Calculated properties

We ran RPBE on CoSi in Fm-3m and found that its calculated energy band gap is 0.00 eV. When CdMg2O3 in P3m1 is calculated with PBE0@PBE, the calculated energy band gap is 3.11 eV. We ran PBE0@PBE on monoclinic Pb2TeO5 in C2/m, monoclinic and found that its calculated energy band gap is 3.44 eV. When InTi2N MAX phase (uniaxial strain ∥ [11-20]: -2.25%, transverse dimensions constant) is calculated with DFT-PBEsol, the calculated energy band gap is 0.00 eV. When unstrained InTi2N (Cr2AlC type, P63/mmc) is measured, the band gap is 0 eV (a metal, no gap). We ran PBE0@PBE on Li2AgAlN2 in Pmn21 (at 3 GPa) and found that its calculated energy band gap is 2.01 eV. We ran HSE06@PBE on monoclinic NbLaBa2O6 in C2/m, monoclinic (-1% (100) biaxial strain) and found that its calculated energy band gap is 5.08 eV. When Al2Pb in I4/mmm is calculated with PBE+D3(BJ), the calculated energy band gap is 0.00 eV. When Ru4GeSi3 in R3 (+2.4% uniaxial strain along [0001], other dimensions held) is calculated with DFT-PBEsol (remark: doubtful: the gap is so narrow that the bands may be crossed or inverted), the calculated energy band gap is 0.14 eV. When rock-salt lithium chloride in Fm-3m, cubic (+2% (001) biaxial strain) is calculated with GW (G₀W₀@PBE), the calculated energy band gap is 8.95 eV. Experiment gives unstrained LiCl (rock salt, Fm-3m) a band gap of 9.4 eV (mostly low-temperature values). We ran PBE0@PBE on cubic silicon dioxide (SiO2) in Fd-3m, cubic (+0.5% (111) biaxial strain) and found that its calculated energy band gap is 7.92 eV. In the lab, unstrained SiO2 (phase not stated) shows a band gap of 9.0 eV (300 K). We ran WC on CO2 in P6222 and found that its calculated energy band gap is 6.27 eV. When HfTiN2 in P-6m2 (on the lattice of HfZrN2) is calculated with MS2, the calculated energy band gap is 0.00 eV.